formula & symmetry & case & method & remark & result \\
\hline
orthorhombic SrCuO2 & - & sheared by +1.2% between the [010] and [001] axes & BLYP & - & average DOS within approximately ±0.2 eV of the Fermi level 0.174 states/eV per atom \\
Hg4STe3 & #156 & - & PET-OMat-S (machine-learned potential) & - & formation energy from the elements -0.1 eV/atom \\
Ag2LuGaSe4 & I-4 & - & PBE0 & - & incompressibility 50 GPa \\
NaCa2TaO5 & #71 & - & MACE-MPA-0 (machine-learned potential) & - & formation energy from the elements -2.9 eV/atom \\
Li3Sr3P2Sb & #189 & - & DFT-PBEsol & - & C13 25.04 GPa; C33 102.8 GPa; C44 40.88 GPa; Voigt-Reuss-Hill Poisson ratio ν_VRH 0.198; longitudinal wave speed c_L in a polycrystal 4.807 km/s; transverse elastic wave velocity in the polycrystal 2.949 km/s \\
IrRhZnGa & #216 & (110) plane strained biaxially by +3% & TM & - & calculated band gap 0.0 eV \\
ZnCd3STe3 & #8 & - & DFT-PBEsol & - & incompressibility 48 GPa \\
InGaSb2O8 & #2 & - & DFT-PBEsol & - & incompressibility 181 GPa \\
MnCo & #65 & - & PET-OMat-S (machine-learned potential) & not the ground state; without LO-TO splitting & ω_max(Γ) 240 cm⁻¹ \\
TiZrPtS6 & #156 & - & HSE06+D3(BJ) & without LO-TO splitting & ω_max(Γ) 397 cm⁻¹ \\
Sc3Al2N5 & R-3m & +3% biaxial strain in the (0001) plane, other dimensions held & DFT-HSE06 & - & mean NN distance 2.184 Å; min. N–1NN distance 2.145 Å; d_max from N to its first coordination shell 2.246 Å \\
WOF3 & #63 & (100) plane strained biaxially by +2.4% & DFT (LDA) & - & average DOS within approximately ±0.2 eV of the Fermi level 0.869 states/eV per atom \\
YCu5 & F-43m & - & DFT-HSE06 & - & average DOS within approximately ±0.2 eV of the Fermi level 0.457 states/eV per atom \\
Ca2N2F & C2/c & - & DFT-HSE06 & - & volume 15 Å³ per atom \\
Cs2K3ClI4 & #71 & - & DFT-HSE06 & - & formation energy from the elements -1.8 eV/atom \\
In4P3Sb & R3m & on the lattice of In4As3Sb & GFN1-xTB (tight binding) & without LO-TO splitting & ω_max(Γ) 312 cm⁻¹ \\